Crystal; Symmetry; Functional; Result
Co3 Ge4; #12; r2SCAN; "density 7.90 g/cm³; energy above competing phases 76 meV/atom; cohesive energy 4.24 eV/atom; states at Fermi level 0.52 per eV per atom"
AlCrS3; Cmc21; r2SCAN+rVV10; "density 3.01 g/cm³; energy above competing phases 13 meV/atom; cohesive energy 4.49 eV/atom"